First-principles data

When amorphous Nb57Ti37Ta6 oxide is calculated with r²SCAN+rVV10 (remark: a learned potential made the glass), the Cahill-Pohl minimum thermal conductivity at 300 K is 0.99 W/(m K), the Cahill-Pohl minimum thermal conductivity at high temperature is 1.1 W/(m K), the longitudinal speed of sound is 5.37 km/s and the transverse speed of sound is 2.91 km/s. When melt-quenched amorphous ZrO₂-doped SiO₂ (7 mol% ZrO₂) is calculated with r²SCAN+rVV10 (remark: a learned potential made the glass), the Cahill-Pohl minimum thermal conductivity at 300 K is 1.0 W/(m K), the Cahill-Pohl minimum thermal conductivity at high temperature is 1.1 W/(m K), the longitudinal speed of sound is 5.61 km/s and the transverse speed of sound is 3.35 km/s. We ran r²SCAN+rVV10 on melt-quenched amorphous SnO₂-Al₂O₃ (molar ratio 76.5:23.5) (remark: a learned potential made the glass) and found that its Cahill-Pohl minimum thermal conductivity at 300 K is 1.1 W/(m K), its Cahill-Pohl minimum thermal conductivity at high temperature is 1.3 W/(m K), its longitudinal speed of sound is 5.90 km/s and its transverse speed of sound is 3.20 km/s. When melt-quenched amorphous S₆₈Ge₁₆Sb₁₀As₆ is calculated with r²SCAN+rVV10 (remark: a learned potential made the glass; its conductivities tend to be high), the Cahill-Pohl minimum thermal conductivity at 300 K is 0.31 W/(m K), the Cahill-Pohl minimum thermal conductivity at high temperature is 0.31 W/(m K), the longitudinal speed of sound is 2.44 km/s and the transverse speed of sound is 1.36 km/s.